First-principles data

orthorhombic Pt2Pd in Fmmm
functional: PBEsol
N(E) within ~0.4 eV of EF: 1.548 states/eV per atom